First-principles data

We ran HSE06 on gallium substituting for carbon in zinc-blende silicon carbide and found that its dNN(Ga–Si) at q = +3 is 2.26 Å, its gallium displacement from the lattice site in the +3 charge state is 0.13 Å, its dNN(Ga–Si) at q = +2 is 2.26 Å, its gallium displacement from the lattice site in the +2 charge state is 0.00 Å, its dNN(Ga–Si) at q = +1 is 2.18 Å and its gallium displacement from the lattice site in the +1 charge state is 0.06 Å.
When an O atom (bonded to 3 In; 3.53 Å from the defect) at an O vacancy holding one H (charge -1; as H on metal; the missing O was bonded to 1 In and 2 Ga; nearest metals Ga at 1.7 Å, Ga at 1.9 Å, In at 2.0 Å, In at 3.2 Å and Ga at 3.2 Å) in amorphous indium gallium oxide with an atomic In:Ga ratio of 3:1 is calculated with r2SCAN (remark: such values missed their lab check; a learned potential made the glass; it may ionize in a larger cell; metals trap two of the electrons, and in HSE06 such forms are almost never as stable as charge +1), the C_Q (e²qQ/h) of ¹⁷O is 5.52 MHz and the asymmetry parameter η of the electric field gradient tensor is 0.72.
We ran transition-state theory on HSE06-D3(BJ)//r²SCAN+rVV10 on the etch step (*Ge)(*GeH)(*Si)Si(OH) + HF(g) → (*Ge)(*GeH)SiF(OH) + *SiH (HF breaking the Si-Si back bond) on Si0.5Ge0.5(100), with OH on each dimer's Si and H on its Ge, on alternate sides of the row (at the Si that starts bonded to O at 1.66, Si at 2.36, Ge at 2.40 and Ge at 2.47 Å, whose 2.36 Å bond breaks, 1.22 nm² cell) (remark: r2SCAN+rVV10 missed its lab check on barriers; one random arrangement of the alloy) and found that its log10 of the forward rate per vacant site (s⁻¹) from the gas at a reactant partial pressure of 1 Torr and 250 °C is -9.0, its log10 of the forward rate per vacant site (s⁻¹) from the gas at a reactant partial pressure of 1 Torr and 600 °C is -4.3, its log10 of the rate constant in s⁻¹ for passage from the adsorbed state through the TS at 25 °C is -17.8, its log10 of the rate constant in s⁻¹ for passage from the adsorbed state through the TS at 250 °C is -4.7 and its log10 of the rate constant in s⁻¹ for passage from the adsorbed state through the TS at 600 °C is 2.3.
We ran r²SCAN ΔSCF on r²SCAN+rVV10 geometries on a Cl atom (bonded to Al and 2 Ru of the surface) of reacted AlMe2Cl (split into C2H6Al (on Ru) and Cl (on Al and Ru)) on bare RuAl(110) (coverage 1.00 per nm²) (remark: not checked against measurements; other products may be lower) and found that its core-level Cl 2p3/2 binding-energy shift (relative to Cl bonded to Al in gaseous AlMe2Cl, after adding the adsorbate-free surface's work function) is -1.75 eV, its initial-state part of the Cl 2p3/2 shift (relative to Cl bonded to Al in gaseous AlMe2Cl, after adding the adsorbate-free surface's work function) is 1.61 eV and its final-state (screening) part of the Cl 2p3/2 shift (relative to Cl bonded to Al in gaseous AlMe2Cl, after adding the adsorbate-free surface's work function) is -3.36 eV.
When indium substituting for cerium in ceria (CeO2) (Fm-3m, cubic) is calculated with r2SCAN (remark: the spin is unsure), the number of unpaired electrons (q = +2) is 1, the number of unpaired electrons (q = +1) is 0.0, the number of unpaired electrons (q = -1) is 0.0 and the local magnetic moment on the In atom in charge state +2, within its PAW sphere is -0.01 μB.
We ran PBEsol on TiO2:Al (rutile, 2 Al_Ti + 1 V_O in 16 f.u.) (epitaxial (101) film at 50% of the coherent strain on SnO2, lowest in energy of the configurations tested, P1, referred to ideal rutile axes) (remark: the same calculation in PBEsol on the r2SCAN+rVV10 structure missed its lab check; the rutile cell can't hold a distortion that may lower it; for one orientation of the dopants) and found that its optical dielectric constant ε_opt (E ∥ a) is 5.89, its ε^∞_bb is 5.89 and its optical permittivity ε∞ along c is 7.30.
When Cu impurity in tungsten disilicide (I4/mmm, tetragonal) (chemical potentials bounded by the elemental phases or spontaneous vacancy formation, competing compounds not considered) is calculated with PBEsol on r²SCAN geometries (remark: not checked against measurements; may not be converged with the cell's size; this route is in doubt), the equilibrium Ea for interstitial diffusion from the ground-state site, W-rich is 6.06 eV and the equilibrium Ea for interstitial diffusion from the ground-state site, Si-rich is 5.39 eV.
When polar orthorhombic (Pca21) ZrO2 with Sc on 6.25% of the cation sites and compensating vacancies on 1.56% of the O sites ((111) thin film under -3% epitaxial strain, equal biaxial, one Zr30Sc2O63 SQS supercell, single-domain, Cartesian 1 along the longest lattice vector of the polar cell, 3 along +P with fluorite as the zero of polarization) is calculated with PBEsol (remark: not checked against measurements), the stiffness tensor element c11 is 403 GPa, the stiffness tensor element c22 is 382 GPa, the stiffness tensor element c33 is 367 GPa, the stiffness tensor element c23 is 135 GPa, the stiffness tensor element c13 is 146 GPa and the stiffness tensor element c12 is 186 GPa.
We ran PBE0-D3(BJ)//ωB97X-D3(BJ) on the product complex of the gas-phase abstraction NiCl2 + SiH3 → NiCl + SiH3Cl (doublet) (remark: not checked against measurements) and found that its enthalpy relative to the separated reactants at 298 K is -205.8 kJ/mol.
We ran HSE06 (relaxed in HSE06) on O-site F in amorphous Ga-Zn mixed oxide ([Ga]:[Zn] = 1:5) (fourfold oxygen site, Zn–O bonds of 1.93, 1.95, 1.95 and 2.02 Å before substitution, εF at the CBM, ½F2 and ½O2 as references) (remark: a learned potential made the glass; not checked against measurements; one site in one model; the ion has left its site, so it's more like an interstitial near a neutral vacancy) and found that its charged-state formation energy (q = -1) is 0.19 eV.
We ran RPBE//rev-vdW-DF2 on the reaction MoO2(acac)2* → MoO2(CH3C(O)CHC(CH2)O)(acac)* + H* on Mo(321) (acac: acetylacetonate) (remark: this method puts whole depositions too far uphill) and found that its reaction energy E_rxn, non-interacting separate adsorbates is -0.97 eV.
We ran r2SCAN on a Zn atom (neighbours O at 1.98, 1.99, 2.02 and 2.09 Å; nearest metal Ga at 2.98 Å; 4.38 Å from the defect) at an O vacancy (charge +1; the missing O was bonded to 4 Zn; nearest metals Zn at 1.9 Å, Zn at 1.9 Å, Zn at 2.1 Å, Zn at 2.8 Å and Ga at 3.3 Å) in amorphous Ga-Zn oxide (Ga:Zn = 1:1) (remark: a learned potential made the glass; this form is never the stable one in HSE06) and found that its s contribution to the local spin moment in the PAW sphere is 0.003 electrons, its atomic p spin population (PAW sphere) is 0.001 electrons and its d contribution to the atomic spin moment inside the PAW sphere is 0.001 electrons.
When the reaction Rh(CH3CH(CH2)CH3)Cl2* → Rh(CH3C(CH2)CH3)Cl2* + H* on Al/Rh-terminated RhAl(110) is calculated with harmonic transition-state theory on r²SCAN+rVV10//rev-vdW-DF2 (remark: the same calculation in rev-vdW-DF2 missed its lab check on barriers; the saddle is mainly another motion than the bond's breaking; further bonds break past the saddle), the log10 of the rate constant of the forward reaction in s⁻¹ at 200 °C is 10.7, the log10 of the rate constant of the forward reaction in s⁻¹ at 300 °C is 11.1, the log10 of the rate constant of the forward reaction in s⁻¹ at 400 °C is 11.4 and the log10 of the reverse rate constant in s⁻¹ at 300 °C, per site at unit coverages is 5.0.
When copper substituting for carbon in titanium carbide (Fm-3m, cubic) is calculated with optB86b-vdW on r²SCAN geometries (remark: not checked against measurements), the Cu impurity formation energy, referenced to bulk Cu and diamond is 3.27 eV.
We ran HISS on Cl at an interstitial site in amorphous In-Zn oxide (In:Zn = 2:1 at. ratio) (at a site where it rests at charge -1 as a chloride ion, with Cl bonded to In at 2.60 Å, In at 2.81 Å, In at 2.86 Å, In at 2.86 Å, Fermi level at the conduction band minimum, against ½Cl2) (remark: a learned potential made the glass; not checked against measurements; one site in one model) and found that its charged-state formation energy (q = -1) is -1.34 eV.
When the gas-phase dissociative ionization e⁻ + AlMe2(NHMe) → AlMe2⁺ + NHMe + 2 e⁻ is calculated with B2GP-PLYP-D3(BJ)//ωB97X-D3(BJ) (remark: not checked against measurements), the Eth (thermochemical, 0 K) is 10.43 eV.
We ran r²SCAN-D4//ωB97X-D3(BJ) on gaseous ZrF4(NCMe) (name: (acetonitrile)tetrafluorozirconium) (remark: not checked against measurements) and found that its first vertical ionization energy is 11.99 eV, its adiabatic IE with rearrangement upon ionization is 10.68 eV, its electron affinity E(optimized neutral) − E(optimized anion) is 0.86 eV and its vertical detachment energy (VDE) of the anion is 2.51 eV.
When a layer of adsorbed CH3O on Si-terminated HfSi(210) (lattice parameters b < c < a) (in-plane cell area 1.07 nm²) is calculated with r²SCAN+rVV10//rev-vdW-DF2 (remark: not checked against measurements), the adsorbate formation energy, averaged over all adsorbates at 0.9/nm², with respect to CH4(g), H2O(g) and H2(g) is -0.28 eV, the adsorbate formation energy, averaged over all adsorbates at 1.9/nm², with respect to CH4(g), H2O(g) and H2(g) is -0.29 eV, the adsorbate formation energy, averaged over all adsorbates at 3.7/nm², with respect to CH4(g), H2O(g) and H2(g) is -0.25 eV, the adsorbate formation energy, averaged over all adsorbates at 5.6/nm², with respect to CH4(g), H2O(g) and H2(g) is -0.08 eV and the adsorbate formation energy, averaged over all adsorbates at 7.5/nm², with respect to CH4(g), H2O(g) and H2(g) is 0.02 eV.
When an In atom (neighbours O at 2.05, 2.11, 2.13, 2.13, 2.16 and 2.39 Å; nearest metal Ga at 3.10 Å; 4.7 Å from the defect) at an O vacancy holding one H (charge 0; as H on metal; the missing O was bonded to 2 In and 1 Ga; nearest metals Ga at 1.8 Å, In at 2.2 Å, In at 2.3 Å, Ga at 3.0 Å and Ga at 3.4 Å) in amorphous indium gallium oxide with an atomic In:Ga ratio of 1:2 is calculated with LAK on r²SCAN geometries (remark: a learned potential made the glass; this form is never the stable one in HSE06), the s contribution to the local spin moment in the PAW sphere is 0.002 electrons, the atomic p spin population (PAW sphere) is 0.001 electrons and the d contribution to the atomic spin moment inside the PAW sphere is 0.001 electrons.
When an N atom (bonded to 1 N at 1.34 Å and 3 Ti at 1.94 to 2.01 Å; 2.6 Å from the defect's centre; 0.3 Å into the electrode from the electrode's outer plane) at interstitial F (2.3 Å into the electrode from the electrode's outer plane) in a stack of metal-insulator-metal stack (amorphous HfO2, TiN(001) electrodes, O excess of 5.2 atoms/nm²) is calculated with PBEsol ΔSCF on r²SCAN geometries (remark: atoms' shifts narrowly missed their lab check; one small model of the interface; the stack has a lower, rebuilt form; includes a wider rearrangement of the stack; atoms move off their sites; a lower structure may be missing), the N 1s CLS vs. the same atom with the defect absent is 0.43 eV, the initial-state contribution to the N 1s core-level shift relative to the same atom without the defect is 0.13 eV and the core-hole screening contribution to the N 1s shift with respect to the same atom in the absence of the defect is 0.30 eV.
We ran r2SCAN on Ni on Sn's site in rutile SnO2 (P42/mnm) (neutral) and found that its on-site spring constant k_min of nickel in the most compliant direction is 21.5 eV/Å², its intermediate principal on-site spring constant k_mid of nickel is 24.6 eV/Å² and its largest eigenvalue of the on-site force-constant matrix of Ni is 30.0 eV/Å².
When lutetium tritelluride (Cmcm, orthorhombic) (r²SCAN meta-GGA geometry, axes labelled b, c, a from longest to shortest) is calculated with HSE06 + Boltzmann transport with a constant mean free path (remark: not checked against measurements; without dispersion, so weakly bound layers or chains may lie too far apart), the orbital magnetoresistance with the field perpendicular to the current (three-axis average, field × mean free path = 100 T nm) is 1.8 %, the orbital magnetoresistance with the field perpendicular to the current (three-axis average, field × mean free path = 1000 T nm) is 84 %, the orbital contribution to the longitudinal magnetoresistance at Bλ = 100 T nm, averaged over x, y and z is 0.58 % and the orbital contribution to the longitudinal magnetoresistance at Bλ = 1000 T nm, averaged over x, y and z is 15 %.
We ran r²SCAN + a Boltzmann size-effect model on epsilon-Au3In (top surface (010), transport along [100], monocrystalline, completely diffuse boundary scattering, cell chosen with a < b) (remark: not checked against measurements; its bulk resistivity comes from a calculation that missed its lab check) and found that its electrical resistivity at T = 295 K for a square cross-section interconnect line with 5 nm width is 26.7 μΩ cm, its electrical resistivity at T = 295 K for a square cross-section interconnect line with 10 nm width is 17.5 μΩ cm and its electrical resistivity at T = 295 K for a square cross-section interconnect line with 20 nm width is 13.0 μΩ cm.
We ran optB88-vdW//r²SCAN+rVV10 on the reaction O-H* + Ru(EtCp)2 → O-Ru(EtCp)* + EtCpH (Ru(EtCp)2 = bis(ethylcyclopentadienyl)ruthenium) on amorphous WO3 with 4.1 OH per nm² (a model of tungsten's native oxide) (1.46 nm² cell) (remark: r2SCAN+rVV10 missed its lab check on barriers; a lower path may exist; one patch of a glass that a learned potential made) and found that its reaction barrier from the adsorbed state is 0.96 eV and its saddle-point energy relative to the isolated reactants is -0.39 eV.